First-principles data

When the gas-phase dissociative ionization e⁻ + GeCl2(OMe) → GeCl(OMe) + Cl⁺ + 2 e⁻ is calculated with ωB97M-V//ωB97X-D3(BJ) (remark: not checked against measurements), the 0 K thermochemical limit for the reaction is 14.77 eV.

When the reaction SiCl4* → SiCl3* + Cl* on Si-terminated MnP-type RhSi(011) (axes b < a < c) is calculated with harmonic transition-state theory on optB88-vdW//rev-vdW-DF2 (remark: the same calculation in rev-vdW-DF2 missed its lab check on barriers), the log10(k1/s⁻¹), forward step, T = 200 °C is 3.3, the log10(k1/s⁻¹), forward step, T = 300 °C is 4.9, the log10(k1/s⁻¹), forward step, T = 400 °C is 6.0, the log10 of the site-normalized backward rate constant in s⁻¹ at unit coverages, 300 °C is -6.7 and the log₁₀ of the surface reaction probability per collision from the gas phase at 300 °C is -6.3.

When an O atom (of a hydroxyl; neighbours Ga at 1.87 Å (which has 4 O), Zn at 2.09 Å (4 O), Zn at 2.09 Å (4 O); H at 1.000 Å; 1.0 Å from the defect) at interstitial H (charge +1; as a hydroxyl; nearest metals Ga at 2.5 Å, Zn at 2.5 Å, Zn at 2.5 Å, Zn at 2.6 Å and Ga at 3.0 Å) in InGaZnO4 (amorphous) is calculated with r2SCAN (remark: such values missed their lab check; a learned potential made the glass), the ¹⁷O C_Q is -4.97 MHz and the EFG asymmetry parameter η is 0.28.

We ran LDA on Hf0.5Zr0.5O2 with the monoclinic P21/c structure, Ga acceptors on 6.25% of the cation sublattice, O-site vacancies (1.56%) providing charge compensation (epitaxially strained to the (001) plane of the polar phase at +1% biaxial strain, in its own lowest-energy orientation, single Hf15Zr15Ga2O63 SQS) (remark: not checked against measurements) and found that its smallest of the three pseudocubic lattice parameters is 5.035 angstrom, its intermediate pseudocubic lattice constant is 5.118 angstrom and its maximum pseudocubic lattice parameter is 5.237 angstrom.

We ran r2SCAN+rVV10 on the etch step (*Si)3SiH + HCl(g) → (*Si)3SiCl + H2(g) (HCl replacing H) on Si(111) terminated with one H per outermost Si atom (lateral cell area of 1.15 nm²) (remark: this method missed its lab check on barriers) and found that its activation energy Ea, referenced to the adsorbed state is 1.32 eV, its apparent activation barrier relative to the separated reactants is 1.20 eV, its energy barrier of the back reaction from the adsorbed products is 2.10 eV and its overall activation energy with desorption included, taken as the largest climb from any state to a later one is 1.32 eV.

We ran RPBE//rev-vdW-DF2 on the reaction TiCl3* → TiCl2* + Cl* on Si-terminated C49-TiSi2(021) (axes a < c < b) (remark: this method puts whole depositions too far uphill; the surface itself rearranges) and found that its reaction energy at infinite separation of the adsorbed species is -0.40 eV.

We ran PBEsol + Landauer transport on the asymmetric 27.8° grain boundary (2 -8 7)/(-10 4 1) (Σ13) in CsCl-type IrAl (remark: the same calculation in r2SCAN missed its lab check on pure metals' clean boundaries; a form of nearly equal energy has another resistance; may not be converged) and found that its specific resistance (resistance × area) is 6.72 fΩ m², its average electron reflection coefficient, incident from the (2 -8 7) grain is 68.2 %, its average electron reflection coefficient, incident from the (-10 4 1) grain is 69.2 % and its Landauer conductance per unit area is 0.1023 ×10¹⁵ S/m².

When an O atom (bonded to 1 In, 1 Ga and 2 Zn; 3.56 Å from the defect) at an O vacancy holding one H (charge +1; as H on metal; the missing O was bonded to 2 In and 2 Ga; nearest metals Ga at 1.8 Å, Ga at 2.1 Å, In at 2.5 Å, In at 2.5 Å and Zn at 3.2 Å) in amorphous In-Ga-Zn oxide (In:Ga:Zn = 4:2:3) is calculated with HSE06 on r2SCAN geometries (remark: such values missed their lab check; a learned potential made the glass), the ¹⁷O C_Q is -2.43 MHz.

When interstitial copper in cubic CdS (F-43m, No. 216) is calculated with DD-RSH-CAM + a hydrogenic model with r2SCAN's band mass (remark: a lower state may be missing; less sure for a partly filled d or f shell; this method missed its lab check), the (0/+1) donor level above the valence band is 2.65 eV and the (0/+1) donor level below the conduction band is 0.03 eV.

When the etch step (*O)SiF3 + HF(g) + HF(g) → *OH + HF(g) + SiF4(g) (HF breaking the last Si-O back bond, with a second HF as the proton's relay; once the site has reacted with 1 HF) on amorphous SiO2 with 4.1 F per nm² (at the Si that starts bonded to F at 1.56, F at 1.57, F at 1.57 and O at 1.61 Å, whose 1.61 Å bond breaks, 1.45 nm² cell) is calculated with transition-state theory on HSE06-D3(BJ)//r2SCAN+rVV10 (remark: r2SCAN+rVV10 missed its lab check on barriers; one patch of a glass that a learned potential made; one site of one small amorphous model; the surface is metastable, as it has a lower form), the log₁₀[k(25 °C)/s⁻¹] for reaction from the adsorbed complex is -0.8, the log₁₀[k(250 °C)/s⁻¹] for reaction from the adsorbed complex is 4.3 and the log₁₀[k(600 °C)/s⁻¹] for reaction from the adsorbed complex is 6.9.

When a C atom (in CH3Al; bonded to 3 H and Al) of reacted AlMe2Cl (split into CH3Al (on Ru), CH3 (on Ru) and Cl (on Ru)) on clean Ru(0001) (coverage 0.99 × 10¹⁴ cm⁻²) is calculated with RPBE ΔSCF on r2SCAN+rVV10 geometries (remark: its lab check passed, but had no case like this; other products may be lower), the C 1s core-level binding energy relative to EF (calibrated against one experimental peak) is 283.50 eV.

We ran LAK on r2SCAN geometries on an O atom (bonded to 4 Zn; 2.62 Å from the defect) at interstitial H (charge -1; as H on metal; nearest metals Zn at 1.7 Å, Zn at 1.7 Å, In at 2.6 Å, Zn at 2.8 Å and Zn at 3.0 Å) in non-crystalline In-Zn oxide of metal composition In:Zn = 1:3 (remark: such values missed their lab check; a learned potential made the glass; usually not the lowest form at this charge; includes a lasting rearrangement of the glass) and found that its ¹⁷O C_Q is 2.92 MHz.

We ran B2GP-PLYP-D3(BJ)//ωB97X-D3(BJ) on the removal of one hydrogen atom from an isolated GeHF2Cl molecule to leave GeF2Cl (remark: not checked against measurements) and found that its 0 K bond dissociation energy is 3.46 eV.

We ran PBEsol on an atom of antimony in place of silicon at the coherent boundary between the (001) face of C54 TiSi2 and the O-terminated (0001) face of α-quartz SiO2 (one solute atom in 0.59 nm², cells matched 1:1 at the surfaces, in-plane twist 0.1°, SiO2 strains -2.9% and -3.4%, abc setting ordered shortest to longest) (remark: the same calculation in r2SCAN missed its lab check; an idealized interface, with no sites tried inside the SiO2; the conductor would break within itself first; the fracture surfaces are metastable; the bare oxygen-rich face may have a lower form) and found that its Rice-Wang embrittlement energy per solute atom, signed negative for embrittlers and positive for cohesion enhancers, solute ending up on the TiSi2 fracture surface is -0.82 eV.

When Ge on As's site in zinc-blende GaAs (F-43m) (charge -1, no free-carrier scattering) is calculated with HSE06 (partly with r2SCAN force constants) + T-matrix and Boltzmann transport (remark: the same calculation in r2SCAN missed its lab check on dopants that give free carriers; the defect's scattering is probably a little low; the change in the bonds probably reaches beyond the atoms calculated), the phononic thermal conductivity at room temperature with 1 × 10¹⁷ defects per cubic centimeter is 46.2 W/(m K), the kL (300 K, defect conc. 1e18 cm⁻³) is 46.2 W/(m K), the κ_lat(300 K) at a defect concentration of 1×10¹⁹ cm⁻³ is 45.8 W/(m K), the κ_latt(300 K) at a defect concentration of 1×10²⁰ cm⁻³ is 43.0 W/(m K) and the lattice thermal conductivity κL (300 K, 1e21 defects/cm³) is 31.6 W/(m K).

When LaS(g) + e⁻ → La(g) + S⁻(g) is calculated with PBE0-D3(BJ)//ωB97X-D3(BJ) (remark: not checked against measurements; includes a large, rough spin-orbit shift; an atom's spin-orbit lowering may be too small), the 0 K thermochemical limit for the reaction is 3.70 eV.

We ran detailed balance with unit sticking on optB88-vdW//rev-vdW-DF2 on CpH adsorbed on Sc/Si-terminated ScSi(010) (axes c < a < b) (remark: the same calculation in rev-vdW-DF2 missed its lab check on binding energies) and found that its lg(k_des/s⁻¹) at T = 200 °C is 1.0, its lg(k_des/s⁻¹) at T = 300 °C is 3.8 and its lg(k_des/s⁻¹) at T = 400 °C is 5.7.

When an N atom (bonded to O and F) of gaseous nitrosyl fluoride (FNO) (isolated molecule) is calculated with HSE06 ΔSCF on r2SCAN+rVV10 geometries, the nitrogen 1s ionisation energy referred to the vacuum level and calibrated against one measured line is 413.48 eV and the N 1s chemical shift referenced to the nitrogen atom bonded to 3 H in the free NH3 molecule is 7.96 eV.

We ran binary-encounter-Bethe (BEB) theory on Hartree-Fock orbitals with an ωB97M-V threshold on gaseous Rh(EtCp)(CO)2 (name: dicarbonyl(ethylcyclopentadienyl)rhodium) (remark: not checked against measurements; Hartree-Fock's electronic state may differ from DFT's) and found that its σ_ion (total, electron impact, 8 eV) is 0.124 Å², its σ_ion (total, electron impact, 10 eV) is 0.649 Å², its σ_ion (total, electron impact, 12 eV) is 1.52 Å², its σ_ion (total, electron impact, 15 eV) is 3.45 Å², its σ_ion (total, electron impact, 20 eV) is 8.04 Å² and its σ_ion (total, electron impact, 30 eV) is 16.0 Å².

We ran CCSD(T)//ωB97X-D3(BJ) on the gas-phase ligand exchange CuI + BH3 → CuH + BH2I (remark: not checked against measurements) and found that its ΔH of reaction at 298 K is 85.8 kJ/mol.

When a 6-layer stack of BN in Ab Bc Ab Bc Ab Bc stacking (stacking written from the bottom layer up, anion sites capitalized) is calculated with HSE06 on r2SCAN+rVV10 geometries (remark: not checked against measurements), the share of the VBM partial charge density in layer 6 from the bottom is 0.00 %, the vacuum-aligned CBM at M (top-side vacuum reference) is -0.863 eV, the layer-projected weight of the conduction band minimum (CBM) on layer 1 from the bottom is 2 %, the layer-projected weight of the conduction band minimum (CBM) on layer 2 from the bottom is 20 %, the layer-projected weight of the conduction band minimum (CBM) on layer 3 from the bottom is 24 % and the layer-projected weight of the conduction band minimum (CBM) on layer 4 from the bottom is 37 %.

We ran harmonic transition-state theory on optB88-vdW//rev-vdW-DF2 on the reaction CF2C(O)CC(CF3)O* → CF3C(O)CC(CF)O* + F* on Al-terminated θ-CuAl2(001) (remark: the same calculation in rev-vdW-DF2 missed its lab check on barriers; the surface itself rearranges) and found that its log10(k1/s⁻¹), forward step, T = 200 °C is 9.7, its log10(k1/s⁻¹), forward step, T = 300 °C is 10.2, its log10(k1/s⁻¹), forward step, T = 400 °C is 10.6 and its log10 of the site-normalized backward rate constant in s⁻¹ at unit coverages, 300 °C is -7.3.

When Mg-substituted SrHfO3 perovskite (1 Mg replacing Hf, 1 O vacancy, 8-f.u. cell) (lowest-energy config. found, stress = 0, SG P1, pseudocubic a ≤ b ≤ c) is calculated with r2SCAN+rVV10 (remark: not checked against measurements; includes local shifts around the defects), the polar displacement parallel to a averaged over hafnium sites is 0.036 angstrom, the mean polar off-centring of hafnium along the b axis is 0.013 angstrom, the polar displacement parallel to c averaged over hafnium sites is 0.006 angstrom and the ionic dipole moment per unit volume from formal charges is 4.3 μC cm⁻².

We ran r2SCAN+rVV10 on polar orthorhombic (Pca21) HfO2 with Ti on 6.25% of the cation sites ((111) film, εxx = εyy = +2%, single SQS cell (Hf30Ti2O64)) and found that its theoretical density is 9.991 g/cm³ and its effective infrared-active mode frequency is 278 1/cm.